Simulation summary

| Crystal | Space group | System | Functional | Calculated band gap [eV] |
|---|---|---|---|---|
| Ge5Nb2SiW | C2, No. 5 | - | AM05 | 0.0 |
| GeHgTe4Tl2 | I-42m, No. 121 | - | HISS | 0.9 |
| Br2PtSe2 | C2/m, No. 12 | nanosheet, 2 layers thick | optB88-vdW | 0.8 |
| Co3Fe4Ni2Pt | Amm2, No. 38 | - | DFT-HSE06 | 0.0 |
| Cd5S2Se3 | R3m, No. 160 | - | MS2 | 0.9 |
| GaIn4P4Sb | Imm2, No. 44 | - | DFT-HSE06 | 0.8 |
| HfS6SnZr | R3, No. 146 | nanosheet, 1-layer | HSE12 | 1.9 |
| MoNbPd4 | Pmmm, No. 47 | (110) facet, 9.0 Å thick film | DFT-PBEsol | 0.0 |
| As2TiZr | P-3m1, No. 164 | (11-20) facet, 3.7 Å thick film | SG4 | 0.0 |
| Al4As3InSb2 | C2, No. 5 | (100) facet, 4.7 Å thick film | DFT-HSE06 | 0.4 |
| IrPt3Ni3 | R-3 | (0001) surface, 8.6 Å film | HISS | 0.0 |
| CaCuGa2Pd | I-4m2, No. 119 | (100) facet, 4.2 Å thick film | DFT-PBEsol | 0.0 |
| In5P2As2Sb | Cm | - | DFT-PBEsol | 0.0 |
| Pd2SnTi2 | R-3m, No. 166 | (0001) facet, 14.2 Å thick film | DFT-HSE06 | 0.0 |
| Mo2SeTe7W2 | Cm, No. 8 | - | M05 | 1.9 |
| AgAsCaO4 | I-4, No. 82 | (100) facet, 11.1 Å thick film | DFT-PBEsol | 1.8 |